crystal & system & functional & remark & result \\
\hline
clean (110) surface of molybdenum & reaction MoF6 → MoF5* + F* at a full inhibitor layer of butanal (bound by butanal → C4H7O* + ½ H2; 5.9 per nm²), at a gas pressure of 10 Pa, in a 1.54 nm² simulation cell & transition-state theory on rev-vdW-DF2//r2SCAN+rVV10 & not checked against measurements; each molecule is taken to wait as the bound ion; from a constrained structure, not a true saddle; the inhibitors move aside, over an unknown barrier; the top may be a constrained point on the way into the layer; with estimated vibrations & log10(k$_{rev}$/s⁻¹) at 400 °C 5.5 \\
bare cubic TaN(100), distorted & reaction Ru(acac)3 → Ru(acac)2* + acac* (Ru(acac)3 = tris(acetylacetonato)ruthenium), 1.54 nm² cell, gas at 10 Pa & transition-state theory on optB88-vdW//r2SCAN+rVV10 & r2SCAN+rVV10 missed its lab check on sticking probabilities; from a constrained structure, not a true saddle; its electronic state is in doubt; the ideal slab's distortion is peculiar to this cell; with estimated vibrations & log10(k$_{rev}$/s⁻¹) at 250 °C -11.7 \\